{"compound": "SiSn", "space_group": "Fm-3m", "method": "revTPSS", "N(E) within ~0.2 eV of E_F [states/eV per atom]": 0.518, "mean Fermi velocity ⟨v_F⟩ [10⁵ m/s]": 13.12}
{"compound": "InO3Sc", "space_group": "R3c", "method": "B3LYP", "theoretical E_g^dir [eV]": 4.533}